With r2SCAN+rVV10, we obtain for an unsupported 8-cation-layer (011) slab cleaved from ferroelectric o-Hf0.5Zr0.5O2 (Pca21) (polar axis c, Hf and Zr in alternate planes, with 3 × (O added as a peroxide) on each face per 37 Å² cell) (remark: not checked against measurements) a layer-resolved ECoN, cation layer 7 from the positive (P+) polar surface of 6.7 and a layer-resolved ECoN, cation layer 8 from the positive (P+) polar surface of 7.3.